Calculated properties

Within r²SCAN, a Ti$_{\mathrm{Co}}$ center in Co in Fm$\bar{3}$m (supercell size: 108 sites) is found to have a Ti site moment, m(Ti) of 0.73 μB.